Simulation summary

Formula	Space group	Case	Functional	Average DOS within approximately ±0.4 eV of the Fermi level [states/eV per atom]
AgAl4	P-6m2	Ga on the Al site (site 3 of 5), substituted fraction x = 1/32	GGA-PBEsol	0.376
WTi3C4	C2/m	-	DFT-LDA	0.283
Ti2MoNi	Fm-3m	neutral vacancy on the Ni sublattice, 32-atom host supercell	DFT-LDA	0.704
Hf4C3N	Pm-3m	-	GGA-PBE	0.186